DFT results

r²SCAN run on Mn3N (P6322) finished: elongation of the equilibrium crystal habit = 1.07, particle flatness (Wulff model) = 1, percentage of total facet area from the dominant form in the equilibrium morphology = 39 %, weighted surface energy of the Wulff shape = 1.547 J/m², energy of formation of a 5 nm nanocrystal = -0.193 eV per atom, particle sphericity from the Wulff construction = 0.97
r²SCAN run on TiTa3Nb2 (Cmmm) finished: crystal density = 12.00 g/cc, energy relative to the most stable decomposition products = 41 meV atom⁻¹, cohesive energy = 6.87 eV per atom, density of states at the Fermi energy = 1.33 per eV per atom
r²SCAN+rVV10 run on Zn5TeSe4 (I-4m2) finished: donor level depth EC − ED (hydrogenic model) = 19.1 meV, effective Bohr radius of a hydrogenic donor = 39.2 Å, total (electronic + ionic) dielectric constant ε0 for screening of a point charge = 9.6
HSE run on Bi16ZrO19(SO3)7 (P1) finished: net spin moment = 0.00 μB per atom
r²SCAN, against HSE06's band edges run on rutile titanium(IV) oxide (P42/mnm), interstitial Mg finished: deepest defect transition level, from the nearer of the VBM and CBM = 0.13 eV
r²SCAN+U run on Zn7BeFe4(PO4)8 (P1) finished: bulk modulus = 118 GPa
r²SCAN run on Nb3C2(010) slab (Fddd) finished: work function Φ = 3.82 eV
r²SCAN run on Ca4Co3O10 (P21/c) finished: bulk modulus = 118 GPa